DFT results

Compound & Case & Functional & Remark & ⁷¹Ga C_Q [MHz] \\
\hline
melt-quenched amorphous InGaZnO$_4$ (quench rate 3 K/ps) & Ga atom (bonded to 4 O; 1.91 Å from the defect) at an O vacancy (charge +2; the missing O was bonded to 1 In, 1 Ga and 2 Zn; nearest metals Ga at 1.9 Å, In at 2.1 Å, Zn at 2.5 Å, Zn at 2.5 Å and In at 3.7 Å) & LAK on r2SCAN geometries & such values missed their lab check; a learned potential made the glass & 27.3 \\